r2SCAN+SOC gives rhombohedral HgIn (R-3m, #166) (+2.4% biaxial strain in the (0001) plane, other dimensions held) a DOS within ~0.2 eV of EF of 0.444 states/eV per atom, an average Fermi velocity of 12.26 10⁵ m/s and an avg. in-plane stress (+ = tension) of 1.416 GPa. PBEsol predicts that rock-salt manganese sulfide (on the lattice of CdS) has a DOS within ~0.2 eV of EF of 0.306 states/eV per atom, an average Fermi velocity of 3.535 10⁵ m/s, a spin polarisation of the electronic states near the Fermi level of 24.00 % and a largest atomic spin magnetic moment of 4.396 μB. Measurements on unstrained MnS (α, Fm-3m) find an ordered moment of 5 μB (for Mn, low temperature, neutron diffraction). revPBE predicts that orthorhombic Ag6InSn (Pmm2, #25) (remark: doubtful) has a DOS within ~0.2 eV of EF of 0.334 states/eV per atom. SCAN gives rhombohedral Li2Cd2NAs (R3m, #160) a DOS within ~0.2 eV of EF of 0.082 states/eV per atom. PBE gives orthorhombic CsGaSeTe (Pmm2, #25) (on the lattice of CsScSeTe) a DOS within ~0.2 eV of EF of 0.237 states/eV per atom and an average Fermi velocity of 2.465 10⁵ m/s. PBEsol predicts that Si2GeSn (R3m) (+0.5% uniaxial strain along [0001]) has a DOS within ~0.2 eV of EF of 0.064 states/eV per atom. PBE gives trigonal CuBSe2 (P3m1, #156) a DOS within ~0.2 eV of EF of 0.259 states/eV per atom and an average Fermi velocity of 3.527 10⁵ m/s. LDA predicts that Fe4CoPt3 (I4/mmm) (+2.4% biaxial strain in the (001) plane) has a DOS within ~0.2 eV of EF of 0.946 states/eV per atom, a spin polarisation of the electronic states near the Fermi level of -54.26 % and a largest atomic spin magnetic moment of 2.807 μB. PBE gives δ-hafnium nitride (+2.4% biaxial strain in the (001) plane, other dimensions held) a DOS within ~0.2 eV of EF of 0.312 states/eV per atom and an average Fermi velocity of 10.50 10⁵ m/s. WC gives rhombohedral ZrCoGe2Si2 (R3m, #160) a DOS within ~0.2 eV of EF of 0.302 states/eV per atom. vdW-DF-C09 predicts that rhombohedral PdCo3GeSi3 (R3, #146) (+1% biaxial strain in the (0001) plane) has a DOS within ~0.2 eV of EF of 0.438 states/eV per atom. r2SCAN+rVV10 predicts that Hf4CN3 (Pm-3m) (-0.5% biaxial strain in the (001) plane) has a DOS within ~0.2 eV of EF of 0.255 states/eV per atom. WC gives trigonal Sn5Si3 (P3m1, #156) a DOS within ~0.2 eV of EF of 0.150 states/eV per atom. vdW-DF-cx predicts that TiMo2CN2 (P-3m1) has a DOS within ~0.2 eV of EF of 0.482 states/eV per atom. PBEsol gives Fe2Pt3Mn3 (P4mm) (remark: doubtful) a DOS within ~0.2 eV of EF of 1.085 states/eV per atom, a spin polarisation of the electronic states near the Fermi level of -11.77 % and a largest atomic spin magnetic moment of 2.615 μB. PBE predicts that tetragonal ZnPbS2 (P4/mmm, #123) has a DOS within ~0.2 eV of EF of 0.198 states/eV per atom and an average Fermi velocity of 7.137 10⁵ m/s. PBEsol gives rutile tungsten dioxide (P42/mnm, #136) (-3% biaxial strain in the (001) plane) a DOS within ~0.2 eV of EF of 0.291 states/eV per atom. PBEsol gives rhombohedral NiCu5Al2 (R-3m, #166) a DOS within ~0.2 eV of EF of 0.326 states/eV per atom. LDA gives TiNi2Zn (Pmmm) a DOS within ~0.2 eV of EF of 0.849 states/eV per atom and an average Fermi velocity of 3.020 10⁵ m/s. r2SCAN gives rock-salt HfB (Fm-3m) a DOS within ~0.2 eV of EF of 0.523 states/eV per atom, an average Fermi velocity of 7.232 10⁵ m/s, a GH of 93.36 GPa, a Hill Young's modulus EH of 238.6 GPa, a single-crystal elastic constant C11 of 408.8 GPa and a single-crystal elastic constant C12 of 64.28 GPa. PBE gives Fe2Co2Ni (R3m) (-3% biaxial strain in the (0001) plane) a DOS within ~0.2 eV of EF of 1.050 states/eV per atom, a spin polarisation of the electronic states near the Fermi level of -31.37 %, a largest atomic spin magnetic moment of 2.355 μB, an E_strain of 28.78 meV/atom and an avg. in-plane stress (+ = tension) of -13.69 GPa. PBEsol predicts that monoclinic TaVH (Cm, #8) (+0.5% biaxial strain in the (001) plane) has a DOS within ~0.2 eV of EF of 0.617 states/eV per atom, an average Fermi velocity of 4.503 10⁵ m/s, an E_strain of 0.199 meV/atom and an avg. in-plane stress (+ = tension) of 0.866 GPa. vdW-DF2 predicts that trigonal HfTiSSe3 (P3m1, #156) (-0.75% uniaxial strain along [11-20]) has a DOS within ~0.2 eV of EF of 0.136 states/eV per atom. PBE gives PbZn2Se3 (Immm) (on the lattice of HgZn2Se3) a DOS within ~0.2 eV of EF of 0.166 states/eV per atom. r2SCAN predicts that tetragonal TlGaBi2 (P4/mmm, #123) (+2% biaxial strain in the (001) plane) (remark: doubtful) has a DOS within ~0.2 eV of EF of 0.406 states/eV per atom and an average Fermi velocity of 6.506 10⁵ m/s. MS2 predicts that orthorhombic TiAlAs (Fdd2, #43) (+3.6% biaxial strain in the (001) plane, other dimensions held) has a DOS within ~0.2 eV of EF of 0.361 states/eV per atom. LDA gives Heusler TiCo2Mn (+3.6% shear strain between [110] and [001]) a DOS within ~0.2 eV of EF of 0.553 states/eV per atom, an average Fermi velocity of 2.586 10⁵ m/s, a spin polarisation of the electronic states near the Fermi level of 39.13 % and a largest atomic spin magnetic moment of 2.902 μB. PBE gives rhombohedral CrNbCSi (R3m, #160) (-2.4% biaxial strain in the (0001) plane, other dimensions held) a DOS within ~0.2 eV of EF of 0.906 states/eV per atom, an average Fermi velocity of 2.704 10⁵ m/s, a spin polarisation of the electronic states near the Fermi level of -9.80 % and a largest atomic spin magnetic moment of 0.222 μB. PBEsol gives tetragonal CeRhAg2In3 (P-4m2, #115) a DOS within ~0.2 eV of EF of 1.342 states/eV per atom, a spin polarisation of the electronic states near the Fermi level of 47.64 % and a largest atomic spin magnetic moment of 0.616 μB. PBE predicts that HfMoNbN3 (Imm2) (at 16 GPa) has a DOS within ~0.2 eV of EF of 0.372 states/eV per atom. GFN1-xTB (tight binding) gives 3R-niobium disulfide (R3m, #160) a DOS within ~0.2 eV of EF of 1.402 states/eV per atom and an average Fermi velocity of 1.158 10⁵ m/s. PBEsol gives alpha-calcium digermanide (+2% biaxial strain in the (0001) plane) a DOS within ~0.2 eV of EF of 0.132 states/eV per atom, an E_strain of 6.365 meV/atom and an avg. in-plane stress (+ = tension) of 2.263 GPa.